First-principles data

Calculations on the tin monovacancy (V_Sn) in tetragonal rutile SnO2 (q = -4, defect density 1×10²⁰ cm⁻³, without phonon-carrier scattering, orientational average) with PBEsol (partly with r²SCAN force constants) + T-matrix and Boltzmann transport (remark: the same calculation in r2SCAN missed its lab check on dopants that give free carriers; the defect's scattering is probably a little low; the change in the bonds probably reaches beyond the atoms calculated; a lower structure may have been missed; this charge state may not be the stable one) yield a lattice contribution to the thermal conductivity at 200 K of 26.6 W m⁻¹ K⁻¹, a lattice contribution to the thermal conductivity at 400 K of 16.1 W m⁻¹ K⁻¹ and a lattice contribution to the thermal conductivity at 600 K of 11.7 W m⁻¹ K⁻¹.

With HSE06 (partly with r²SCAN force constants) + T-matrix and Boltzmann transport, we obtain for Cr on the Al site in AlN (q = +1, S = 2/2, n_def = 1×10²⁰ cm⁻³, without phonon–carrier scattering, orientational average) (remark: the same calculation in r2SCAN missed its lab check on dopants that give free carriers; the defect's scattering is probably a little low; leaves out scattering by the defect's spin or reorientation) a lattice contribution to the thermal conductivity at 200 K of 352 W m⁻¹ K⁻¹, a lattice contribution to the thermal conductivity at 400 K of 155 W m⁻¹ K⁻¹ and a lattice contribution to the thermal conductivity at 600 K of 102 W m⁻¹ K⁻¹.

Calculations on Ti on the B site in zinc-blende BP (F-43m, No. 216) (1E20 defects/cm3 of charge +1, Ti relaxes away from the ideal site, phonon scattering by carriers not included) with HSE06 (partly with r²SCAN force constants) + T-matrix and Boltzmann transport (remark: the same calculation in r2SCAN missed its lab check on dopants that give free carriers; from a small supercell, whose images affect the defect strongly) yield a lattice contribution to the thermal conductivity at 200 K of 257 W m⁻¹ K⁻¹, a lattice contribution to the thermal conductivity at 400 K of 121 W m⁻¹ K⁻¹ and a lattice contribution to the thermal conductivity at 600 K of 87.4 W m⁻¹ K⁻¹.

Calculations on Te on the C site in zinc-blende SiC (defect charge +2, concentration 1e20 cm⁻³, carrier-phonon scattering not included) with PBEsol (partly with r²SCAN force constants) + T-matrix and Boltzmann transport (remark: the same calculation in r2SCAN missed its lab check on dopants that give free carriers; the defect's scattering is probably a little low; may not be converged in the phonon mesh) yield a lattice contribution to the thermal conductivity at 200 K of 208 W m⁻¹ K⁻¹, a lattice contribution to the thermal conductivity at 400 K of 135 W m⁻¹ K⁻¹ and a lattice contribution to the thermal conductivity at 600 K of 100 W m⁻¹ K⁻¹.

With r²SCAN + T-matrix and Boltzmann transport, we obtain for an interstitial Ni atom in Si (neutral, defect concentration 1 × 10²⁰ cm⁻³) (remark: this method missed its lab check; rough, as an atom is too loosely held to be harmonic) a lattice contribution to the thermal conductivity at 200 K of 112 W m⁻¹ K⁻¹, a lattice contribution to the thermal conductivity at 400 K of 61.5 W m⁻¹ K⁻¹ and a lattice contribution to the thermal conductivity at 600 K of 43.6 W m⁻¹ K⁻¹.

Calculations on C on the In site in InP (defect charge +1, concentration 1e20 cm⁻³, carrier-phonon scattering not included) with PBEsol (partly with r²SCAN force constants) + T-matrix and Boltzmann transport (remark: the same calculation in r2SCAN missed its lab check on dopants that give free carriers; the defect's scattering is probably a little low) yield a lattice contribution to the thermal conductivity at 200 K of 30.0 W m⁻¹ K⁻¹, a lattice contribution to the thermal conductivity at 400 K of 16.8 W m⁻¹ K⁻¹ and a lattice contribution to the thermal conductivity at 600 K of 11.5 W m⁻¹ K⁻¹.

With PBEsol (partly with r²SCAN force constants) + T-matrix and Boltzmann transport, we obtain for a vacancy on O's site in alpha-Ga2O3 (R-3c) (neutral, 1e20 defects/cm³, averaged over directions) (remark: the same calculation in r2SCAN missed its lab check; may not be converged in the phonon mesh; the change in the bonds probably reaches beyond the atoms calculated; a lower structure may have been missed; this charge state may not be the stable one) a lattice contribution to the thermal conductivity at 200 K of 21.3 W m⁻¹ K⁻¹, a lattice contribution to the thermal conductivity at 400 K of 9.98 W m⁻¹ K⁻¹ and a lattice contribution to the thermal conductivity at 600 K of 6.69 W m⁻¹ K⁻¹.

Calculations on vanadium on the Zn site in rhombohedral ZnInGaO4 (R3m, No. 160) (orientationally averaged, ordered configuration, 1×10²⁰ cm⁻³ defects in the +3 charge state, without scattering by free carriers) with PBEsol (partly with r²SCAN force constants) + T-matrix and Boltzmann transport (remark: the same calculation in r2SCAN missed its lab check on dopants that give free carriers; the defect's scattering is probably a little low; the real, disordered material conducts heat much less well) yield a lattice contribution to the thermal conductivity at 200 K of 25.9 W m⁻¹ K⁻¹, a lattice contribution to the thermal conductivity at 400 K of 12.6 W m⁻¹ K⁻¹ and a lattice contribution to the thermal conductivity at 600 K of 8.39 W m⁻¹ K⁻¹.

With PBEsol (partly with r²SCAN force constants) + T-matrix and Boltzmann transport, we obtain for an interstitial Fe atom in c-BN (defect charge +2, concentration 1e20 cm⁻³, carrier-phonon scattering not included) (remark: the same calculation in r2SCAN missed its lab check on dopants that give free carriers; the defect's scattering is probably a little low; from a small supercell, whose images affect the defect strongly; rough, as an atom is too loosely held to be harmonic) a lattice contribution to the thermal conductivity at 200 K of 147 W m⁻¹ K⁻¹, a lattice contribution to the thermal conductivity at 400 K of 178 W m⁻¹ K⁻¹ and a lattice contribution to the thermal conductivity at 600 K of 177 W m⁻¹ K⁻¹.

With r²SCAN + T-matrix and Boltzmann transport, we obtain for Be on Mg's site in MgO (Fm-3m) (neutral, Be relaxed off the site, 1e20 defects/cm³) (remark: this method missed its lab check) a lattice contribution to the thermal conductivity at 200 K of 66.7 W m⁻¹ K⁻¹, a lattice contribution to the thermal conductivity at 400 K of 32.8 W m⁻¹ K⁻¹ and a lattice contribution to the thermal conductivity at 600 K of 21.5 W m⁻¹ K⁻¹.

With HSE06 (partly with r²SCAN force constants) + T-matrix and Boltzmann transport, we obtain for interstitial Zn in α-Al2O3 (R-3c) (charge +2, no free-carrier scattering, 1e20 defects/cm³, averaged over directions) (remark: the same calculation in r2SCAN missed its lab check on dopants that give free carriers; the defect's scattering is probably a little low) a lattice contribution to the thermal conductivity at 200 K of 45.6 W m⁻¹ K⁻¹, a lattice contribution to the thermal conductivity at 400 K of 20.7 W m⁻¹ K⁻¹ and a lattice contribution to the thermal conductivity at 600 K of 14.2 W m⁻¹ K⁻¹.

With r²SCAN + T-matrix and Boltzmann transport, we obtain for Hf on the Si site in zinc-blende GeSi (ordered model, charge q = 0, n_def = 1×10²⁰ cm⁻³) (remark: this method missed its lab check; the real, disordered material conducts heat much less well) a lattice contribution to the thermal conductivity at 200 K of 41.1 W m⁻¹ K⁻¹, a lattice contribution to the thermal conductivity at 400 K of 25.5 W m⁻¹ K⁻¹ and a lattice contribution to the thermal conductivity at 600 K of 19.8 W m⁻¹ K⁻¹.

With PBEsol (partly with r²SCAN force constants) + T-matrix and Boltzmann transport, we obtain for Na on the Si site in β-Si3N4 (q = -3, defect density 1×10²⁰ cm⁻³, without phonon-carrier scattering, orientational average) (remark: the same calculation in r2SCAN missed its lab check on dopants that give free carriers; the defect's scattering is probably a little low; this method makes the pure crystal's conductivity far too high) a lattice contribution to the thermal conductivity at 200 K of 66.7 W m⁻¹ K⁻¹, a lattice contribution to the thermal conductivity at 400 K of 42.6 W m⁻¹ K⁻¹ and a lattice contribution to the thermal conductivity at 600 K of 32.4 W m⁻¹ K⁻¹.

With HSE06 (partly with r²SCAN force constants) + T-matrix and Boltzmann transport, we obtain for P on the Zn site in ZnO (q = +3, defect density 1×10²⁰ cm⁻³, without phonon-carrier scattering, orientational average) (remark: the same calculation in r2SCAN missed its lab check on dopants that give free carriers; the defect's scattering is probably a little low) a lattice contribution to the thermal conductivity at 200 K of 33.5 W m⁻¹ K⁻¹, a lattice contribution to the thermal conductivity at 400 K of 18.7 W m⁻¹ K⁻¹ and a lattice contribution to the thermal conductivity at 600 K of 13.2 W m⁻¹ K⁻¹.

With r²SCAN + T-matrix and Boltzmann transport, we obtain for an interstitial Mg atom in AlAs (defect charge +2, concentration 1e20 cm⁻³, carrier-phonon scattering not included) (remark: this method missed its lab check on dopants that give free carriers; the defect's scattering is probably a little low) a lattice contribution to the thermal conductivity at 200 K of 75.4 W m⁻¹ K⁻¹, a lattice contribution to the thermal conductivity at 400 K of 40.4 W m⁻¹ K⁻¹ and a lattice contribution to the thermal conductivity at 600 K of 27.8 W m⁻¹ K⁻¹.

With PBEsol (partly with r²SCAN force constants) + T-matrix and Boltzmann transport, we obtain for Zn on the Be site in alpha-BeO (q = -2, defect density 1×10²⁰ cm⁻³, without phonon-carrier scattering, orientational average) (remark: the same calculation in r2SCAN missed its lab check on dopants that give free carriers; the defect's scattering is probably a little low) a lattice contribution to the thermal conductivity at 200 K of 135 W m⁻¹ K⁻¹, a lattice contribution to the thermal conductivity at 400 K of 94.0 W m⁻¹ K⁻¹ and a lattice contribution to the thermal conductivity at 600 K of 74.0 W m⁻¹ K⁻¹.

With r²SCAN + T-matrix and Boltzmann transport, we obtain for an interstitial Si atom in zinc-blende AlP (defect charge +2, concentration 1e20 cm⁻³, carrier-phonon scattering not included) (remark: this method missed its lab check on dopants that give free carriers; the defect's scattering is probably a little low; rough, as an atom is too loosely held to be harmonic) a lattice contribution to the thermal conductivity at 200 K of 49.8 W m⁻¹ K⁻¹, a lattice contribution to the thermal conductivity at 400 K of 32.4 W m⁻¹ K⁻¹ and a lattice contribution to the thermal conductivity at 600 K of 24.3 W m⁻¹ K⁻¹.

With r²SCAN + T-matrix and Boltzmann transport, we obtain for a substitutional Pd dopant in Ge (neutral, defect concentration 1 × 10²⁰ cm⁻³) (remark: this method missed its lab check; the change in the bonds probably reaches beyond the atoms calculated; rough, as its electronic state depends on the k-points; rough, as an atom is too loosely held to be harmonic; rough, as its distortion may be an artifact of one k-point) a lattice contribution to the thermal conductivity at 200 K of 21.6 W m⁻¹ K⁻¹, a lattice contribution to the thermal conductivity at 400 K of 15.4 W m⁻¹ K⁻¹ and a lattice contribution to the thermal conductivity at 600 K of 11.9 W m⁻¹ K⁻¹.

Calculations on Sb on the As site in InAs (neutral, defect concentration 1 × 10²⁰ cm⁻³) with HSE06 (partly with r²SCAN force constants) + T-matrix and Boltzmann transport (remark: the same calculation in r2SCAN missed its lab check) yield a lattice contribution to the thermal conductivity at 200 K of 34.3 W m⁻¹ K⁻¹, a lattice contribution to the thermal conductivity at 400 K of 16.5 W m⁻¹ K⁻¹ and a lattice contribution to the thermal conductivity at 600 K of 10.4 W m⁻¹ K⁻¹.

With PBEsol (partly with r²SCAN force constants) + T-matrix and Boltzmann transport, we obtain for interstitial Li in wurtzite GaN (P63mc) (charge +1, no free-carrier scattering, 1e20 defects/cm³, averaged over directions) (remark: the same calculation in r2SCAN missed its lab check on dopants that give free carriers; the defect's scattering is probably a little low) a lattice contribution to the thermal conductivity at 200 K of 249 W m⁻¹ K⁻¹, a lattice contribution to the thermal conductivity at 400 K of 111 W m⁻¹ K⁻¹ and a lattice contribution to the thermal conductivity at 600 K of 73.9 W m⁻¹ K⁻¹.

With r²SCAN + T-matrix and Boltzmann transport, we obtain for a vacancy on O's site in monoclinic HfO2 (P21/c) (threefold O site, charge +2, no free-carrier scattering, 1e20 defects/cm³, averaged over directions) (remark: this method missed its lab check on dopants that give free carriers; the defect's scattering is probably a little low; the host's anharmonic force constants fit less well than usual; a lower structure may have been missed; this charge state may not be the stable one) a lattice contribution to the thermal conductivity at 200 K of 15.8 W m⁻¹ K⁻¹, a lattice contribution to the thermal conductivity at 400 K of 8.25 W m⁻¹ K⁻¹ and a lattice contribution to the thermal conductivity at 600 K of 5.78 W m⁻¹ K⁻¹.

With HSE06 (partly with r²SCAN force constants) + T-matrix and Boltzmann transport, we obtain for B on Sb's site in zinc-blende GaSb (F-43m) (charge -2, no free-carrier scattering, 1e20 defects/cm³) (remark: the same calculation in r2SCAN missed its lab check on dopants that give free carriers; the defect's scattering is probably a little low) a lattice contribution to the thermal conductivity at 200 K of 35.5 W m⁻¹ K⁻¹, a lattice contribution to the thermal conductivity at 400 K of 20.1 W m⁻¹ K⁻¹ and a lattice contribution to the thermal conductivity at 600 K of 13.8 W m⁻¹ K⁻¹.

With PBEsol (partly with r²SCAN force constants) + T-matrix and Boltzmann transport, we obtain for vanadium on the In site in bixbyite In2O3 (Ia-3, No. 206) (C2 site of the In sublattice, net charge +2, 1x10^20 defects per cm^3, ignoring scattering by free electrons and holes) (remark: the same calculation in r2SCAN missed its lab check on dopants that give free carriers; the defect's scattering is probably a little low) a lattice contribution to the thermal conductivity at 200 K of 16.7 W m⁻¹ K⁻¹, a lattice contribution to the thermal conductivity at 400 K of 8.07 W m⁻¹ K⁻¹ and a lattice contribution to the thermal conductivity at 600 K of 5.58 W m⁻¹ K⁻¹.

Calculations on a substitutional Co dopant in cubic diamond (C) (defect charge +1, concentration 1e20 cm⁻³, carrier-phonon scattering not included) with PBEsol (partly with r²SCAN force constants) + T-matrix and Boltzmann transport (remark: the same calculation in r2SCAN missed its lab check on dopants that give free carriers; from a small supercell, whose images affect the defect strongly) yield a lattice contribution to the thermal conductivity at 200 K of 1030 W m⁻¹ K⁻¹, a lattice contribution to the thermal conductivity at 400 K of 541 W m⁻¹ K⁻¹ and a lattice contribution to the thermal conductivity at 600 K of 453 W m⁻¹ K⁻¹.

With PBEsol (partly with r²SCAN force constants) + T-matrix and Boltzmann transport, we obtain for the germanium monovacancy (V_Ge) in rutile GeO2 (P42/mnm, No. 136) (q = -4, defect density 1×10²⁰ cm⁻³, without phonon-carrier scattering, orientational average) (remark: the same calculation in r2SCAN missed its lab check on dopants that give free carriers; the defect's scattering is probably a little low; the change in the bonds probably reaches beyond the atoms calculated; a lower structure may have been missed; this charge state may not be the stable one) a lattice contribution to the thermal conductivity at 200 K of 41.5 W m⁻¹ K⁻¹, a lattice contribution to the thermal conductivity at 400 K of 22.3 W m⁻¹ K⁻¹ and a lattice contribution to the thermal conductivity at 600 K of 15.5 W m⁻¹ K⁻¹.

Calculations on the phosphorus monovacancy (V_P) in GaP (defect charge +1, concentration 1e20 cm⁻³, carrier-phonon scattering not included) with HSE06 (partly with r²SCAN force constants) + T-matrix and Boltzmann transport (remark: the same calculation in r2SCAN missed its lab check on dopants that give free carriers; the defect's scattering is probably a little low; a lower structure may have been missed; this charge state may not be the stable one; rough, as an atom is too loosely held to be harmonic) yield a lattice contribution to the thermal conductivity at 200 K of 32.8 W m⁻¹ K⁻¹, a lattice contribution to the thermal conductivity at 400 K of 20.3 W m⁻¹ K⁻¹ and a lattice contribution to the thermal conductivity at 600 K of 15.3 W m⁻¹ K⁻¹.

Calculations on Be on the Ga site in GaAs (defect charge -1, concentration 1e20 cm⁻³, carrier-phonon scattering not included) with HSE06 (partly with r²SCAN force constants) + T-matrix and Boltzmann transport (remark: the same calculation in r2SCAN missed its lab check on dopants that give free carriers; the defect's scattering is probably a little low) yield a lattice contribution to the thermal conductivity at 200 K of 52.9 W m⁻¹ K⁻¹, a lattice contribution to the thermal conductivity at 400 K of 26.9 W m⁻¹ K⁻¹ and a lattice contribution to the thermal conductivity at 600 K of 17.9 W m⁻¹ K⁻¹.

Calculations on Cu on the Al site in AlSb (defect charge -2, concentration 1e20 cm⁻³, carrier-phonon scattering not included) with r²SCAN + T-matrix and Boltzmann transport (remark: this method missed its lab check on dopants that give free carriers; the defect's scattering is probably a little low) yield a lattice contribution to the thermal conductivity at 200 K of 50.6 W m⁻¹ K⁻¹, a lattice contribution to the thermal conductivity at 400 K of 27.7 W m⁻¹ K⁻¹ and a lattice contribution to the thermal conductivity at 600 K of 18.8 W m⁻¹ K⁻¹.

Calculations on Sb on B's site in cubic BAs (F-43m) (charge +1, 1 unpaired electron, no free-carrier scattering, 1e20 defects/cm³) with PBEsol (partly with r²SCAN force constants) + T-matrix and Boltzmann transport (remark: the same calculation in r2SCAN missed its lab check on dopants that give free carriers; leaves out scattering by the defect's spin or reorientation; from a small supercell, whose images affect the defect strongly) yield a lattice contribution to the thermal conductivity at 200 K of 136 W m⁻¹ K⁻¹, a lattice contribution to the thermal conductivity at 400 K of 103 W m⁻¹ K⁻¹ and a lattice contribution to the thermal conductivity at 600 K of 85.7 W m⁻¹ K⁻¹.